Simulation summary

At the r2SCAN level, hexagonal Hf₂Si in P6̄2m shows an absorptive part ε2 of the interband dielectric function averaged from 800 to 2500 nm of 26.
At the r2SCAN level, orthorhombic Sc₈Ru₂Au in Imm2 shows an absorptive part ε2 of the interband dielectric function averaged from 800 to 2500 nm of 25.
At the r2SCAN level, orthorhombic BaIn in Cmcm shows an absorptive part ε2 of the interband dielectric function averaged from 800 to 2500 nm of 26.
At the r2SCAN level, orthorhombic Sc₃ZrCo₂ in Pmc2₁ shows an absorptive part ε2 of the interband dielectric function averaged from 800 to 2500 nm of 34.
According to r2SCAN, tetragonal La₂Co₃RuP₄ in P4̄m2 has an absorptive part ε2 of the interband dielectric function averaged from 800 to 2500 nm of 25.
According to r2SCAN, Zr2V3W in R-3m has an absorptive part ε2 of the interband dielectric function averaged from 800 to 2500 nm of 48.
According to r2SCAN, HfNiRhPd in Pmmm has an absorptive part ε2 of the interband dielectric function averaged from 800 to 2500 nm of 19.
According to r2SCAN, MoMn2GeN in P4/mmm has an absorptive part ε2 of the interband dielectric function averaged from 800 to 2500 nm of 35.